DFT results

With r²SCAN+U, we obtain for the (001) facet of NiFeO(PO4) (Pnma) (2 O termination above Fe) an atom-projected moment m of the Fe atoms closest to the surface of 3.70 μ_B and an atom-projected moment m of the Ni atoms closest to the surface of 1.66 μ_B.

With r²SCAN+U, we obtain for BaY2NiO5(010) (Immm) (2 O termination above BaY2NiO) an atom-projected moment m of the Ni atoms closest to the surface of 1.57 μ_B.

With r2SCAN, we obtain for L21 Co2VSn(110) (Co2VSn termination above Co2VSn) an atom-projected moment m of the Co atoms closest to the surface of 1.27 μ_B and an atom-projected moment m of the V atoms closest to the surface of 0.49 μ_B.

With r2SCAN, we obtain for Fe2Co3Ge(0001) (P-3m1) (half a plane of Ge termination above Co) an atom-projected moment m of the Co atoms closest to the surface of 1.89 μ_B and an atom-projected moment m of the Fe atoms closest to the surface of 3.06 μ_B.

Calculations on the (10-1) surface of Mg3VO4 (P2/c) (ending in Mg3VO4 over Mg3VO4) with r²SCAN+U yield an atom-projected moment m of the V atoms closest to the surface of 2.22 μ_B.

With r2SCAN, we obtain for the (001) surface of Gd2SiO5 (C2/c) (ending in Gd over O) an atom-projected moment m of the Gd atoms closest to the surface of 6.80 μ_B.

Calculations on Ga2CrMoO6(110) (C2/c) (O termination above Cr) with r²SCAN+U yield an atom-projected moment m of the Cr atoms closest to the surface of 2.19 μ_B and an atom-projected moment m of the Mo atoms closest to the surface of 1.66 μ_B.

Calculations on the (001) surface of CaV2O4 (Fddd) (ending in half a plane of Ca over 2 O) with r²SCAN+U yield an atom-projected moment m of the V atoms closest to the surface of 1.46 μ_B.